Computed values

wurtzite AlN, pair made of a S atom occupying a N lattice site and a Zr atom occupying an Al lattice site (S_N–Zr_Al), q = -1, S = 1/2, approximately C1 symmetry by PBEsol on HSE06 geometries (remark: the ground state is unsure) -> net spin on all the Al atoms 0.28 electrons, net spin on all the N atoms 0.23 electrons, net spin on all the S atoms 0.07 electrons, net spin on all the Zr atoms 0.43 electrons